Calculated properties

[transition-state theory on r2SCAN+rVV10] non-crystalline Al2O3 with 7.2 surface OH groups per square nanometer, reaction [C4H10O3P]* + Mo(PhEt)2 → [C4H10O3P]Mo(PhEt)* + PhEt (Mo(PhEt)2 = bis(ethylbenzene)molybdenum) at a full inhibitor layer of butylphosphonic acid (bound by BuPO3H2 + OH* → PC4H10O3* + H2O; 5.4 per nm²), 1.11 nm² slab cell, gas phase at 10 Pa (remark: not checked against measurements; from a constrained structure, not a true saddle; one patch of a glass that a learned potential made; the constraint may raise the top; the reference layer relaxed to a lower form; the slab has a lower form; with estimated vibrations): log10 of the fraction of impinging molecules that react at 250 °C = -37.3
[transition-state theory on rev-vdW-DF2//r2SCAN+rVV10] bare Mo(110) slab, reaction MoCl5 → MoCl4* + Cl* at a full inhibitor layer of tris(dimethylamino)(methyl)silane (bound by SiMe(NMe2)3 → SiC5H15N2* + C2H6N*; 1.3 per nm²), less one molecule per cell,, 1.54 nm² slab cell, gas phase at 10 Pa (remark: not checked against measurements; an upper limit; with estimated vibrations): log10 of the fraction of impinging molecules that react at 400 °C = 0.0
[transition-state theory with Eckart tunneling on ωB97M-V//ωB97X-D3(BJ)] gas-phase reaction Si(CH3)2(N(CH3)2)2 + Si(OH)(NH2)3 → Si(CH3)2(N(CH3)2)(OSi(NH2)3) + HN(CH3)2, second reactant: a molecular model of a silanol on nitride; surface modeled: silicon nitride (remark: not checked against measurements; part of the path wasn't followed, so the barrier may be higher): base-10 logarithm of the high-pressure-limit probability of reaction per collision at 100 °C = -15.8, base-10 logarithm of the high-pressure-limit probability of reaction per collision at 200 °C = -14.2, base-10 logarithm of the high-pressure-limit probability of reaction per collision at 300 °C = -13.1, base-10 logarithm of the high-pressure-limit probability of reaction per collision at 400 °C = -12.3
[transition-state theory with Eckart tunneling on ωB97M-V//ωB97X-D3(BJ)] bimolecular gas-phase addition step N2H4 + MoO2Br2 → MoO(NH2NH)(OH)Br2 (remark: not checked against measurements; may be far slower at low pressure): base-10 logarithm of the high-pressure-limit probability of reaction per collision at 100 °C = -14.0, base-10 logarithm of the high-pressure-limit probability of reaction per collision at 200 °C = -12.5, base-10 logarithm of the high-pressure-limit probability of reaction per collision at 300 °C = -11.3, base-10 logarithm of the high-pressure-limit probability of reaction per collision at 400 °C = -10.5